Calculated properties

1. isolated system of one neutral iodine atom and one neutral lutetium atom, lowest-energy electronic solution found, vs. two non-interacting atoms: scalar-relativistic ωB97M-V (remark: not checked against measurements) interaction energy (0.9 Å apart) 453.2 eV, interaction energy (1 Å apart) 292.8 eV, interaction energy (1.1 Å apart) 193.9 eV, interaction energy (1.2 Å apart) 129.4 eV, interaction energy (1.3 Å apart) 87.48 eV, interaction energy (1.4 Å apart) 60.18 eV